Simulation summary

| compound | space group | system | functional | remark | result |
|---|---|---|---|---|---|
| MgIn4Se7 | P21 | - | HSEsol | - | net magnetization 0.00 Bohr magnetons per atom |
| Tl₂GeTe₃ | #62 | - | HSEsol | - | net magnetization 0.00 Bohr magnetons per atom |
| ScZr₄Ru₃ | #123 | - | DFT (PBEsol) | - | net magnetization 0.00 Bohr magnetons per atom |
| Ba₆Hf₅TaO₁₇N | #47 | - | DFT (r2SCAN) | - | cell volume per atom 14.4 Å³/atom |
| Sb₂Te(011̄1) | #164 | - | r2SCAN+rVV10 | - | workfunction 4.64 eV |
| Be2Si2C3 | P42/nmc | - | G0W0 from r2SCAN | - | hole complexity factor (G0W0) 6.9; single-shot GW effective mass of holes in the lightest direction 0.81 m_0; maximum directional hole effective mass (G₀W₀) 1.90 m_0; assured hole Fermi-surface complexity factor N_v*K* at the G₀W₀ level 6.9; assured m*_DOS,h (G₀W₀) 3.62 m_0 |
| (S2)(AsCl3) | P-1 | - | rev-vdW-DF2 | - | ρ 2.34 g/cc; energy relative to competing phases 93 meV atom⁻¹ |
| CaVO₂ | #166 | - | hybrid DFT (HSE06) | - | calculated bandgap energy 3.28 eV |
| Ti2Tc2C3 | C2/m | - | DFT (r2SCAN) | - | cell volume per atom 11.2 Å³/atom |
| Ca₅VO₆ | #12 | - | Boltzmann equation in the hybrid HSE06 | without scattering by spins | anisotropy factor κ_lat(max)/κ_lat(min) at T = 300 K from the BTE with the HSE06 hybrid functional 1.16; HSE06 Boltzmann-transport lattice thermal conductivity κ_l along the poorest-conducting direction at 300 K 14.87 W/(m·K); Tr(κ_ph)/3 at 300 K at the HSE06 level 15.9 W/(m·K) |
| Mg₂Ga₂(CN₂)₅ | #1 | - | r2SCANh | - | optical permittivity ε_opt 3.15; frequency of the lowest Γ-point optical mode 59 cm^-1; highest zone-centre vibrational frequency including the LO shift 2297 cm^-1 |
| Ba₃PCl₃ | #221 | - | G0W0 from r2SCAN | - | G0W0-corrected r2SCAN minimum direct band gap 2.31 eV; difference between the direct and fundamental band gaps (G0W0 from r2SCAN) 0.00 eV |
| NaLuMg₂Cd₄Te₈ | #164 | bands: hse06, direction: fastest, kelvin: 300, field: 100, length: 50 | ensemble Monte Carlo (on r2SCAN's valleys corrected by HSE06) | still rising where the simulation ends | electron v_d,max 0.72 10⁷ cm/s |
| LaGaSb₂ | #20 | - | HSE06+D3 | - | cell volume per atom 26.0 Å³/atom |
| Zn₃BeSe₄ | #121 | temperature: 300 | DFT (r2SCAN) | - | κ_L along c at 300 K (r2SCAN-BTE) 14.66 W/(m·K); r2SCAN isotope effect P = (κ_pure − κ_nat)/κ_nat on the lattice thermal conductivity at 300 K 6.7 % |
| ZnBeTe₂ | #122 | carriers: holes | PBEsol, with HSE06's band energies | - | mobility of holes along the most favourable axis, computed using full matrix elements 250 cm²/(V s); hole mobility perpendicular to the c axis in a tetragonal, trigonal or hexagonal crystal 250 cm²/(V s); hole mobility μ_h along the tetragonal, trigonal or hexagonal c axis 250 cm²/(V s); hole mobility weighted by the density-of-states effective mass to the power 3/2 130 cm²/(V s); momentum relaxation time τ_m for holes 60 fs; magnitude of the Seebeck coefficient at a hole concentration of 10¹⁸ cm⁻³ in that model 400 μV K⁻¹ |